clean W(110), reaction Zr(NMe2)4 → Zr(NMe2)3* + NMe2* (Zr(NMe2)4 = tetrakis(dimethylamido)zirconium) at a full inhibitor layer of acetic acid (bound by AcOH → C2H3O2* + ½ H2; 7.4 per nm²), 1.48 nm² cell, gas at 10 Pa
functional: transition-state theory on r2SCAN+rVV10
remark: not checked against measurements; from a constrained structure, not a true saddle; the final products' energy is unknown; the inhibitors move aside, over an unknown barrier; with estimated vibrations
log10 of the net rate per site in s⁻¹, ignoring competing reactions (150 °C): -71.8
log10 of the net rate per site in s⁻¹, ignoring competing reactions (250 °C): -59.4
log10 of the net rate per site in s⁻¹, ignoring competing reactions (350 °C): -50.9